LDA (VWN) gives ScPdSn2 (space group P4/nmm) (on the lattice of GdPdSn2) a density of states within about 0.2 eV of the Fermi energy of 0.599 states/eV per atom.
HISS predicts that MnB (space group Cmcm) (+1.6% biaxial strain in the (010) plane, other dimensions held) has a density of states within about 0.2 eV of the Fermi energy of 0.242 states/eV per atom, a DOS spin polarization near EF of -22.37 % and a maximum local spin moment of 2.982 Bohr magnetons.
WC predicts that CsCl-type RhFe has a density of states within about 0.2 eV of the Fermi energy of 1.081 states/eV per atom, a mean Fermi velocity ⟨vF⟩ of 2.968 10⁵ m/s, a DOS spin polarization near EF of -79.28 % and a maximum local spin moment of 3.188 Bohr magnetons. Experimentally, RhFe (Pm-3m) has an ordered moment of 3.3 μB (CsCl type, for Fe, antiferromagnetic phase, neutron diffraction).
DFT (PBEsol) predicts that monoclinic Zn₄SSeTe₂ (space group C2/m, monoclinic) has a density of states within about 0.2 eV of the Fermi energy of 0.274 states/eV per atom.